Ni2Ge3O8 in C2/m, (100) surface, 4.7 Å film by DFT-HSE06 -> mean distance to the nearest neighbour 1.867 Å, distance between the film's outermost nuclei 3.205 Å, shortest distance between two atoms 1.857 Å
Sc4Ru2PdGa in R-3m, (11-20) surface, 4.5 Å film by DFT-r2SCAN -> mean distance to the nearest neighbour 2.572 Å, distance between the film's outermost nuclei 2.677 Å, shortest distance between two atoms 2.522 Å
NbMoSi in Pnma, (001) surface, 8.0 Å film by DFT-r2SCAN -> mean distance to the nearest neighbour 2.532 Å, distance between the film's outermost nuclei 6.401 Å, shortest distance between two atoms 2.472 Å
Ga1 Mg1 Pd1, film with its surfaces parallel to the (10-10) planes, approximately 8 Å thick, indexed in the ordered unit cell, with Al on the outermost Ga sites by DFT-PBEsol -> mean distance to the nearest neighbour 2.601 Å, height between the outermost atoms 6.432 Å, distance from a replaced site to the nearest atom of the rest of the film 2.509 Å
sodium hexachlorozirconate in #148, two-dimensional (2D) nanosheet, 2L by r2SCAN+D3(BJ) -> mean distance to the nearest neighbour 2.546 Å, height between the outermost atoms 8.594 Å, mean spacing of the layers 5.755 Å
Cd5 S3 Se2(010) surface in #8, 4.2 Å thick film by DFT-r2SCAN -> mean distance to the nearest neighbour 2.492 Å, distance between the film's outermost nuclei 2.906 Å, shortest distance between two atoms 2.464 Å
Hf3TaNb2C6 in C2/m, (010) surface, 4.8 Å film by DFT-r2SCAN -> mean distance to the nearest neighbour 2.195 Å, distance between the film's outermost nuclei 3.167 Å, shortest distance between two atoms 2.164 Å
SrPt2In2 in C2/m, (010) surface, 8.8 Å film by DFT-r2SCAN -> mean distance to the nearest neighbour 2.780 Å, distance between the film's outermost nuclei 6.782 Å, shortest distance between two atoms 2.690 Å
La1 O2(010) surface in #12, 6.1 Å thick film by DFT-HSE06 -> mean distance to the nearest neighbour 2.021 Å, distance between the film's outermost nuclei 3.979 Å, shortest distance between two atoms 1.457 Å
Ni1 S1 Se1(001) surface in #198, 14.2 Å thick film by DFT-r2SCAN -> mean distance to the nearest neighbour 2.287 Å, distance between the film's outermost nuclei 13.17 Å, shortest distance between two atoms 2.258 Å
Mn1 Sb1 Ti1(001) surface in #129, 12.1 Å thick film by DFT-r2SCAN -> mean distance to the nearest neighbour 2.559 Å, distance between the film's outermost nuclei 9.426 Å, shortest distance between two atoms 2.507 Å
ZnSn4 in Ccce, (001) surface, 9.8 Å film by DFT-r2SCAN -> mean distance to the nearest neighbour 2.772 Å, distance between the film's outermost nuclei 8.693 Å, shortest distance between two atoms 2.678 Å
Co1 Mn1 Ni1 Se3 in #11, two-dimensional (2D) nanosheet, 1 ML by r2SCAN+rVV10 (remark: doubtful) -> mean distance to the nearest neighbour 2.367 Å, height between the outermost atoms 3.387 Å, lattice constant a 3.491 Å, lattice constant b 10.53 Å
Co2 Ga1 Ta1(110) surface in #225, 4.2 Å thick film by DFT-PBEsol -> mean distance to the nearest neighbour 2.386 Å, distance between the film's outermost nuclei 2.344 Å, shortest distance between two atoms 2.344 Å
Au5 Ca4 In1(110) surface in #123, 5.0 Å thick film by DFT-r2SCAN -> mean distance to the nearest neighbour 2.943 Å, distance between the film's outermost nuclei 3.271 Å, shortest distance between two atoms 2.921 Å
Al1 Bi1 Ca2 O6(010) surface in #14, 11.1 Å thick film by DFT-HSE06 -> mean distance to the nearest neighbour 1.988 Å, distance between the film's outermost nuclei 10.53 Å, shortest distance between two atoms 1.753 Å
Cu2 Se3 Si1(010) surface in #9, 11.6 Å thick film by DFT-r2SCAN -> mean distance to the nearest neighbour 2.299 Å, distance between the film's outermost nuclei 10.26 Å, shortest distance between two atoms 2.250 Å
TiPd2, (001) film, about 9 Å thick, with Pt for the outermost Pd by DFT-PBEsol -> mean distance to the nearest neighbour 2.648 Å, height between the outermost atoms 6.921 Å, distance from a replaced site to the nearest atom of the rest of the film 2.634 Å
La3 Ni1 Pt2 Sn2 Zn1(010) surface in #38, 19.4 Å thick film by DFT-r2SCAN -> mean distance to the nearest neighbour 2.829 Å, distance between the film's outermost nuclei 17.94 Å, shortest distance between two atoms 2.672 Å
Co1 Ni2 Zn1(11-20) surface in #166, 7.5 Å thick film by DFT-PBEsol -> mean distance to the nearest neighbour 2.384 Å, distance between the film's outermost nuclei 6.698 Å, shortest distance between two atoms 2.304 Å
PdAu2Al6 in Immm, (001) surface, 19.0 Å film by DFT-r2SCAN -> mean distance to the nearest neighbour 2.552 Å, distance between the film's outermost nuclei 16.76 Å, shortest distance between two atoms 2.516 Å
ZrCuAl in P-62m, (10-10) surface, 17.0 Å film by DFT-r2SCAN -> mean distance to the nearest neighbour 2.578 Å, distance between the film's outermost nuclei 15.74 Å, shortest distance between two atoms 2.504 Å
Fe8 Pt1(100) surface in #139, 4.3 Å thick film by DFT-PBEsol -> mean distance to the nearest neighbour 2.400 Å, distance between the film's outermost nuclei 3.085 Å, shortest distance between two atoms 2.344 Å
B1 Ir1 N1 Sr1(100) surface in #129, 13.1 Å thick film by DFT-r2SCAN -> mean distance to the nearest neighbour 1.902 Å, distance between the film's outermost nuclei 11.31 Å, shortest distance between two atoms 1.343 Å